## hydroxylated monoclinic HfO2(-111) surface (2.3 terminal OH/nm², 2.3 bridging OH/nm²), Hf atom (in C9H24HfN3; bonded to 3 N, and to 2 O of the surface) of the adsorbed product of the step O-H* + Hf(NEtMe)4 → O-Hf(NEtMe)3* + HNEtMe, coverage 0.76 per nm²
r2SCAN ΔSCF on r2SCAN+rVV10 geometries results
remark: not checked against measurements; the product may have lower forms; less sure for a transition metal in a compound
Hf 4f7/2 BE shift (ref. Hf bound to 4 N in gaseous TEMAH): 0.49 eV
initial-state part of the Hf 4f7/2 shift (relative to Hf bonded to 4 N in gaseous Hf(NEtMe)4): 1.34 eV
final-state (screening) part of the Hf 4f7/2 shift (relative to Hf bonded to 4 N in gaseous Hf(NEtMe)4): -0.85 eV